With DFT (PBE), we obtain for monoclinic lanthanum calcium oxyborate in #8 a magnetization M of 0.0 μB per atom.

Calculations on CoZnAl2 in P42/mnm with DFT (PBE) yield a magnetization M of 0.0 μB per atom.

Calculations on RbB2O3F in P321 with r2SCAN meta-GGA yield a magnetization M of 0.0 μB per atom.

Calculations on BaAuF in Pnma with r2SCAN meta-GGA yield a magnetization M of 0.0 μB per atom.